DFT results

Task: estimate the transition-state theory on r²SCAN on r²SCAN+rVV10 geometries result for one Xe atom in glassy SiO₂ of low density (remark: not checked against measurements; the glass is a bond-switching model; uncertain by an order of magnitude or more; a real film may be far more permeable; in some cells the top is approximate, as no saddle converged).
Answer: log10 of the permeability in mol/(m s Pa) (dilute gas, 200 °C, median over 5 cells) -22.2, log10 of the permeability in mol/(m s Pa) (dilute gas, 400 °C, median over 5 cells) -19.8 and log10 of the permeability in mol/(m s Pa) (dilute gas, 900 °C, median over 5 cells) -17.3

Q: What does rev-vdW-DF2 give for Ni(CH₃NC(CH₂)NCH₃) adsorbed on Si-terminated NiSi₂(111) (remark: this method missed its lab check; some starts fell apart, so it may be short-lived)?
A: The formation energy (against Ni(s), CH4(g), NH3(g) and H2(g)) is 3.57 eV.

Q: What does DFT (r2SCAN) give for yttrium interstitial in amorphous InGaZnO₄ (charge q = +3, EF − E_VBM = Eg/2, mean of the per-cell minimum-energy sites) (remark: not checked against measurements; a learned potential made the glass)?
A: The solution energy (against bulk Y) is -8.33 eV and the solution energy (against a free Y atom) is -12.44 eV.

Q: What does optB88-vdW//PBE0-D3(BJ) give for the gas-phase reaction TaI5 → TaI4 + I (remark: not checked against measurements)?
A: The reaction enthalpy at 298 K is 203.0 kJ/mol.

Q: What does r²SCAN+rVV10 give for Ca-doped, O-deficient Pca2_1 ZrO₂ with Ca on 3.12% of cation sites and O vacancies on 1.56% (charge-compensating) plus 3.12% (uncompensated) of the O sites (fully relaxed, one Zr₃₁CaO₆₁ special quasirandom structure (SQS), single-domain, x_1 along the long axis and x_3 along P, with P referenced to fluorite) (remark: not checked against measurements)?
A: The elastic constant C44 is 79 GPa, the elastic constant C55 is 77 GPa and the elastic constant C66 is 108 GPa.

Q: What does DFT (r2SCAN) give for H interstitial in amorphous In-Ga-Zn-O (In:Ga:Zn = 10:1:1) (-1 charge state, H–In bond lengths 1.84 Å and 2.12 Å, shortest H···O distance 2.61 Å) (remark: a learned potential made the glass; this method's wavenumbers just missed their lab check)?
A: The highest harmonic wavenumber of H is 1430 cm-1 and the Bader charge of H is -0.47 e.

Q: What does LAK on r²SCAN geometries give for an O atom (bonded to 2 In, 1 Ga and 1 Zn; 3.66 Å from the defect) at interstitial H (charge -1; as H on metal; nearest metals Zn at 1.6 Å, In at 1.9 Å, Zn at 2.6 Å, Ga at 3.0 Å and In at 3.3 Å) in amorphous InGaZnO₄ (a-InGaZnO₄) (remark: such values missed their lab check; a learned potential made the glass; usually not the lowest form at this charge; the sign means little, as η is near 1)?
A: The quadrupole coupling C_Q of ¹⁷O is 2.46 MHz.

Task: estimate the ωB97X-D3(BJ) result for the gas-phase reaction Hf(CH3O)3Cp + Si(NH2)4 → Hf(CH3O)2(NH2)Cp + Si(NH2)3(OCH3) (second reactant: a molecular model of an amino group; surface modeled: silicon nitride) (remark: another of the model's groups binds in the highest saddle, which may lie too low).
Answer: transition-state entropy at 298 K and 1 bar (relative to the separated reactants, singlet path, step 1 of 2) -243.6 J/(mol K) and zero-point contribution to the transition-state enthalpy (relative to the separated reactants, singlet path, step 1 of 2) 15.5 kJ/mol

Task: estimate the hybrid DFT (HSE06) result for Sn₃Sc₅ (P6₃/mcm, #193) (r2SCAN-optimized geometry).
Answer: mean Fermi velocity 2.55 ×10⁵ m/s

Q: What does ωB97X-D3(BJ) give for the gas-phase reaction HCl + SiH3OSiOSiH3 → SiHCl(OSiH3)2 (second reactant: a molecular model of a twofold Si, which is a silylene; surface modeled: silica)?
A: The activation entropy at 298 K and 1 bar (from separated reactants, singlet path) is -133.4 J/(mol K) and the zero-point contribution to the activation enthalpy (from separated reactants, singlet path) is -0.1 kJ/mol.

Q: What does RPBE//rev-vdW-DF2 give for the reaction N2* → 2 N* on Si-terminated hexagonal MoSi2(10-11)?
A: The energy of the transition state relative to the gas-phase reactant is 1.44 eV.

Task: estimate the LDA on r²SCAN geometries result for the (100) antiphase boundary in AlTi (P4/mmm, #123) (R = 1/2[011]) (remark: the same calculation in r2SCAN missed its lab check).
Answer: fault energy 325 mJ/m²

Task: estimate the ωB97M-V//ωB97X-D3(BJ) result for the dissociation of SiHI into SiI and H in the gas phase (remark: not checked against measurements).
Answer: bond dissociation energy at 0 K 3.09 eV

Task: estimate the harmonic transition-state theory on optB88-vdW//rev-vdW-DF2 result for the reaction Ru(EtCp)2* → Ru(cyclo[C(CHCH3)CHCHCHCH])(EtCp)* + H* on Ru(0001) precovered with 10.1 H per nm² (surface cell area 1.59 nm²) (remark: the same calculation in rev-vdW-DF2 missed its lab check on clean surfaces' barriers; the search may have missed a lower arrangement of the layer; any barrier to entering the layer is left out; may be too fast, as any rise to the separated fragments isn't counted).
Answer: log10 of the reaction probability per collision from the gas (300 °C, if the layer doesn't block it) 0.0

Q: What does transition-state theory on ωB97M-V//r²SCAN+rVV10 give for the reaction N-H* + SiMe2(NMe2)2 → N-SiMe2(NMe2)* + HNMe2 (SiMe2(NMe2)2 = bis(dimethylamino)dimethylsilane) on a-Si₃N₄ with 4.3 NH₂/nm² and 4.3 NH/nm² (lateral cell area 1.16 nm², under 10 Pa of gas) (remark: r2SCAN+rVV10 missed its lab check on sticking probabilities; its edge-sharing tetrahedra may be unusually reactive; one patch of a glass that a learned potential made; the slab has a lower form)?
A: The Arrhenius activation energy of the reaction from the adsorbed state (250 °C) is 1.49 eV, the log10 of the rate constant of the reaction from the adsorbed state in s⁻¹ (250 °C) is -3.0, the log10 of the reverse rate constant in s⁻¹ (250 °C) is -4.5 and the log10 of the reaction probability per collision (250 °C) is -13.9.

Task: estimate the ωB97M(2) with measured sublimation enthalpies result for the reaction Mo((CH3)3CN)2Cl2(g) + 2/3 BH3(g) → Mo(s) + 2 CH3C(CH2)CH3(g) + 2/3 BCl3(g) + 2 H2(g) + N2(g) (remark: the same calculation in ωB97M-V missed its lab check).
Answer: reaction enthalpy at 298 K 0.25 eV